Computed values

GGA-PBE predicts that Mo2HfN3 in P-6m2 has an average DOS within approximately ±0.4 eV of the Fermi level of 0.399 states/eV per atom.
GGA-PBE gives NiAs-type CrTe (spins alternating (10-10) planes) an average DOS within approximately ±0.4 eV of the Fermi level of 0.681 states/eV per atom, a maximum spin magnetic moment on a single atom of 3.431 μ_B and an energy relative to the FM-initialized state of 90.67 meV per Cr atom. Experiment gives CrTe (NiAs type, P63/mmc) an ordered moment of 2.45 μB (for Cr).